HSE run on CuGaMg2Se4 in I-4 finished: calculated Eg (direct) = 2.243 eV, median ħω of optical transitions = 6.779 eV
GW (G0W0 from r2SCAN) run on GeN in Pnnm (remark: doubtful: the result may owe much to the strain of another method's geometry) finished: calculated Eg (direct) = 2.403 eV
HSEsol run on Al4N6ScY in Pm finished: calculated Eg (direct) = 2.380 eV
AM05 run on BaPb2Rb2Te4 in C2/m finished: calculated Eg (direct) = 0.817 eV
GW (G0W0 from r2SCAN) run on S in P21/c, at 6 GPa finished: calculated Eg (direct) = 2.932 eV
LDA run on SnO2 in Pbca finished: calculated Eg (direct) = 0.960 eV; vs measured: SnO2 (tetragonal, P42/mnm): band gap = 3.6 eV
GGA-PBEsol run on scandium(III) selenide in Fddd finished: calculated Eg (direct) = 0.395 eV; vs measured: band gap = 2.13 eV
evGW0@PBEsol run on SnH4 in C2/c finished: calculated Eg (direct) = 8.106 eV
HSE run on ordered ZnS0.75Te0.25 in R3m finished: calculated Eg (direct) = 1.161 eV
GGA-PBEsol run on Hg2MgTe6Zn3 in C2, -1.6% biaxial strain in the (001) plane finished: calculated Eg (direct) = 0.656 eV
RS-DDH run on HfRb4Se4 in I-42m, +2.25% biaxial strain in the (001) plane, other dimensions held finished: calculated Eg (direct) = 4.338 eV
PBE0 run on AlBiO3 in C2/m finished: calculated Eg (direct) = 4.712 eV, median ħω of optical transitions = 8.612 eV
PBE0 run on AlO2SY in P4mm finished: calculated Eg (direct) = 5.459 eV, median ħω of optical transitions = 9.973 eV
HSE run on Cs3Tl2GaO6 in C2/m, +1.5% biaxial strain in the (010) plane, other dimensions held finished: calculated Eg (direct) = 2.419 eV, total energy per atom referenced to zero strain = 3.847 meV atom⁻¹, direction-averaged in-plane stress σip (positive for tension) = 2.564 GPa
GW (G0W0 from r2SCAN) run on Ca3HfO7Ti in I4mm, at 4 GPa finished: calculated Eg (direct) = 4.191 eV
LDA run on InSbSSe2 in P3m1, +1% uniaxial strain along [11-20] finished: calculated Eg (direct) = 0.253 eV